ordered Ge<sub>0.25</sub>Si<sub>0.75</sub>O<sub>2</sub> (space group #154) by Boltzmann equation in r2SCAN → relative coherence contribution to the lattice thermal conductivity at 300 K (BTE, r2SCAN) 13.00 %, highest-to-lowest directional ratio of lattice thermal conductivity κ<sub>l</sub> at 300 K obtained by solving the BTE with r2SCAN force constants 2.34, lowest directional κ<sub>L</sub> at 300 K (r2SCAN, phonon BTE) 3.38 W m-1 K-1, average frequency-normalised phonon broadening at 300 K at the r2SCAN level 1.7 %, orientationally averaged κ<sub>lat</sub> at 300 K from r2SCAN 4.89 W m-1 K-1
La<sub>3</sub>WO<sub>7</sub> (space group #62) by HSE06 hybrid DFT → net magnetic moment μ 0.09 μB/atom
Y<sub>2</sub>GeI<sub>2</sub> (space group #166) by HSE06 hybrid DFT → longitudinal electron mobility μ<sub>n</sub> in the channel 138 cm² V⁻¹ s⁻¹, 1/τ<sub>POP</sub> of channel electrons 52.5 per ps
Rb<sub>2</sub>HfO<sub>3</sub> (space group #63), (1 1 0) facet by r2SCAN meta-GGA → valence band maximum below the vacuum level 3.27 eV
SrPbO<sub>2</sub> (space group #15) by r2SCAN meta-GGA → enthalpy of formation -2.08 eV/atom
CaMg<sub>4</sub>Ir (space group #51) by r2SCAN meta-GGA → ratio of the second-largest to the largest principal plasma energy 0.96, flat-surface absorptance averaged over the solar spectrum 32 %, T<sub>vis</sub> (daylight, 10 nm thick film) 39 %, plasmonic figure of merit −ε′/ε″ at 633 nm 0.85, R at 633 nm 66 %, difference in reflectivity between polarization directions at a wavelength of 633 nm 1 points
T2-phase Ta<sub>5</sub>GeB<sub>2</sub>, (1 1 4) facet by r2SCAN meta-GGA → surface energy γ 2.99 J/m2
Chevrel phase LiMo<sub>6</sub>Se<sub>8</sub>, (11-20) facet by r2SCAN meta-GGA → surface energy γ 0.40 J/m2
Sc5Sb4S (space group C2/m) by r2SCAN meta-GGA → volumetric mass density 5.18 g cm⁻³, E<sub>hull</sub> (compound itself excluded from the hull) 42 meV per atom, cohesive energy 4.61 eV/atom, Fermi-level density of states 0.27 per eV per atom
Mg<sub>4</sub>Pd<sub>3</sub>Cu (space group #166) by r2SCAN meta-GGA → volumetric mass density 6.37 g cm⁻³, E<sub>hull</sub> (compound itself excluded from the hull) 20 meV per atom, cohesive energy 3.43 eV/atom, Fermi-level density of states 0.33 per eV per atom
La<sub>5</sub>AlTe<sub>4</sub> (space group #87), (1 1 0) facet by r2SCAN meta-GGA → surface energy γ 0.60 J/m2
VIr<sub>8</sub> (space group #139) by r2SCAN+rVV10 → net magnetic moment μ 0.00 μB/atom
HfTiZnN (space group #63) by r2SCAN, for the best-conducting or the mean polarisation (remark: above a zero of ε1 at 1.55 eV that is too damped to count) → lowest plasmon excitation energy (polarization-averaged or polarized along the best-conducting direction) 16.42 eV
double perovskite LiPr<sub>2</sub>OsO<sub>6</sub> by r2SCAN meta-GGA → shear modulus G 58 GPa, Young's modulus 150 GPa
D0a MoNi<sub>3</sub>, (1 0 0) facet, ISPIN = 1 by r2SCAN meta-GGA → workfunction 5.07 eV
gadolinium bromotungstate (space group #2) by r2SCAN+U → atomic volume 18.3 Å³/atom
Zn2GeS4 (space group I-42m), temperature: 300 by Boltzmann equation in PBEsol → mean κ<sub>L</sub> at 300 K (BTE, PBEsol) 11.31 W m-1 K-1, lattice thermal conductivity along the least conductive direction at 300 K (BTE, PBEsol) 9.23 W m-1 K-1, PBEsol-BTE phonon thermal conductivity anisotropy factor (maximum/minimum) at T = 300 K 1.67, PBEsol-BTE average phonon linewidth normalized by frequency at 300 K 1.27 %
CaZn<sub>3</sub>Se<sub>4</sub> (space group #121) by HSE06 hybrid DFT → computed VBM–CBM gap 2.53 eV
Nb<sub>4</sub>CoGe (space group #124) by DFT (PBEsol) → volumetric mass density 8.73 g cm⁻³, E<sub>hull</sub> (compound itself excluded from the hull) 34 meV per atom, Fermi-level density of states 0.89 per eV per atom
Sc<sub>2</sub>NiSi (space group #11) by Meep, on r2SCAN → extinction ratio of the wire grid at 248 nm 27.8 dB, 248 nm transmittance as a wire-grid polarizer 44 %
Ag<sub>2</sub>GeTe<sub>3</sub> (space group #44) by r2SCAN+rVV10 → net magnetic moment μ 0.00 μB/atom
TaNb2VTe8 (space group R3m) by r2SCAN meta-GGA → atomic volume 28.7 Å³/atom
Ra<sub>2</sub>MnZn<sub>2</sub>As<sub>2</sub>O<sub>2</sub> (space group #139) by r2SCAN meta-GGA → volumetric mass density 7.37 g cm⁻³, E<sub>hull</sub> (compound itself excluded from the hull) 10 meV per atom, cohesive energy 3.73 eV/atom, Fermi-level density of states 0.05 per eV per atom
GaAlP2 (space group P-4m2) by r2SCAN+rVV10 → atomic volume 20.3 Å³/atom